{"compound": "missing O atom with 2 F atoms added, near the boundary of amorphous HfO2 on amorphous In2O3", "system": "z = 0.6 Å into amorphous In2O3, with z = 0 at interface 1", "method": "r2SCAN", "remark": "one site in one model; a lower state of another sort isn't counted; a lower structure may be missing; not checked against measurements", "binding energy (positive if bound) relative to 2 separate atoms of interstitial F 5.8 Å into the amorphous In2O3 (Fermi level at the VBM of amorphous In2O3) [eV]": 2.14}